Compound	System	Theory	Remark	q_Mo (IAO, ground state) [e]
a-Al2O3 on monolayer MoS2	Mo atom (bonded to 5 S at 2.36 to 2.37 Å; 2.4 Å from the defect's centre; 3.0 Å into the monolayer MoS2 from the other interface) at an S vacancy (charge +1; spin moment 1 μB; 1.6 Å into the monolayer MoS2 from the interface) in a stack	HSE06 on HSE06+D3(BJ) geometries	one small model of the interface	0.41
a-HfO2 on monolayer MoS2	Mo atom (bonded to 5 S at 2.38 to 2.40 Å and 1 Cl at 2.47 Å; bonded to the added Cl; 3.1 Å into the monolayer MoS2 from the interface) at Cl on S's site with added H (charge +1; spin moment 1 μB; 0.6 Å into the monolayer MoS2 from the interface) in a stack	HSE06 on HSE06+D3(BJ) geometries	one small model of the interface	0.43